When the (100) surface of MgZn4S4Se (space group Imm2) (5.8 Å film) is calculated with HSEsol, the ionization energy is 6.31 eV.

We ran DFT-LDA on an isolated sheet of Ga₂S₃ (digallium trisulfide) (space group #36) (1-layer-thick film) and found that its ionization energy is 6.63 eV.